1. non-crystalline ZrO2, reaction Zr-O + H2 → Zr-H + H-O of one molecule with one Zr-O bond, for one representative 2.02 Å Zr–O bond, attacked Zr coordinated by 7 O, leaving O by 3 Zr, at 107° and 145° to the breaking bond: r2SCAN+rVV10 (remark: not checked against measurements; a learned potential made the glass; the search is unsure in glasses with a metal) energy of the pre-reaction complex relative to the gas-phase molecule and the bare glass 0.79 eV
2. methylated silica glass (SiCOH) with three Si atoms for every two methyl groups (simulation cell Si27C18O45H54), reaction Si-CH3 + HCl → Si-Cl + CH4 of one molecule with one Si-CH3 bond, one bond chosen for a low TS, 1.84 Å long, coordination 3 O + 1 C at the attacked Si and 3 H + 1 Si at the leaving C, angles to the bond at that C 109°, 112°, 112°: rev-vdW-DF2 on r2SCAN+rVV10 geometries (remark: not checked against measurements; the glass is a bond-switching model) energy of the pre-reaction complex relative to the gas-phase molecule and the bare glass -0.36 eV